We ran PBEsol on HSE06 geometries on Ag on Hf's site in monoclinic HfO2 (P21/c) (charge 0, spin 1/2, about C1 symmetry) and found that its total spin-up minus spin-down population of the Ag atoms is 0.01 electrons, its total spin-up minus spin-down population of the Hf atoms is -0.02 electrons and its total spin-up minus spin-down population of the O atoms is 1.01 electrons.

When Ag on Zn's site next to Li on Zn's site in wurtzite ZnO (P63mc) (charge -1, spin 1/2, about Cs symmetry) is calculated with DD-PBE0 on HSE06 geometries, the total spin-up minus spin-down population of the Ag atoms is 0.43 electrons, the total spin-up minus spin-down population of the Li atoms is 0.00 electrons, the total spin-up minus spin-down population of the O atoms is 0.55 electrons and the total spin-up minus spin-down population of the Zn atoms is 0.01 electrons.